Simulation summary

Zr3GeO8 (space group I-42m) by r2SCAN+rVV10 → highest AO figure of merit for longitudinal acoustic waves 0.82 10⁻¹⁵ s³/kg, maximum n⁷p²/(ρv) for Brillouin scattering 24.0 10⁻⁹ m² s/kg, mean refractive index change per unit pressure -0.48 10⁻³ per GPa, maximum stress-optic coefficient 4.07 per TPa